Simulation summary

## single W atom adsorbed on a pseudomorphic Ag single layer on W(110)
r2SCAN+rVV10 results
remark: not checked against measurements; the clean slab's structure differs between functionals; the added element's arrangement is assumed
minimum activation energy for surface diffusion by hopping: 0.296 eV
surface exchange barrier: 0.701 eV

## one neon atom on suspended defect-free monolayer 1H-WS2, activated complex for permeation
HSE06-D3(BJ) on r2SCAN+rVV10 geometries results
theoretical band gap at Γ for a periodic sheet of 81 atoms: 1.38 eV

## the reaction CH2C(O)CHNCH* → CH2C(O)CHNC* + H* on Cu(111)
r2SCAN+rVV10//rev-vdW-DF2 results
remark: the same calculation in rev-vdW-DF2 missed its lab check
activation barrier relative to the adsorbed reactant: 0.84 eV

## the reaction CHCHCO* → CCHCO* + H* on Co(0001)
rev-vdW-DF2 results
remark: this method missed its lab check
activation barrier relative to the adsorbed reactant: 0.53 eV

## H interstitial in amorphous In-Ga-Zn-O (In:Ga:Zn = 3:1:1), S2 (168-atom structural model)
HISS results
remark: a learned potential made the glass; not checked against measurements
charge transition level ε(+1/-1) below the CBM using the lowest-energy site of each charge state (-1 state restricted to the hydride): -0.65 eV
E_c − E(+1/-1), lowest-energy site for each charge state: -0.65 eV

## Cu2O(100) with 5.6 bridging OH per nm² (a model of copper's native oxide), reaction O-H* + HfCl4 → O-HfCl3* + HCl at a full inhibitor layer of (dimethylamino)trimethylsilane (bound by SiMe3(NMe2) + H* → SiC3H9* + C2H7N; 2.8 per nm²), 1.43 nm² cell, gas at 10 Pa
transition-state theory on HSE06-D3(BJ)//r2SCAN+rVV10 results
remark: not checked against measurements; from a constrained structure, not a true saddle; the products lie above the transition state; with estimated vibrations
log10 of the surface reaction rate constant relative to the adsorbed state, k in s⁻¹, T = 250 °C: 0.9

## reaction NbS2(g) + e⁻ → NbS⁺(g) + S(g) + 2e⁻
CCSD(T)//ωB97X-D3(BJ) results
remark: not checked against measurements
reaction threshold energy from thermochemistry at 0 K: 12.37 eV

## the gas-phase dissociative electron attachment e⁻ + CF2I2 → CFI2⁻ + F
r2SCAN-D4//ωB97X-D3(BJ) results
remark: not checked against measurements
reaction threshold energy from thermochemistry at 0 K: 2.12 eV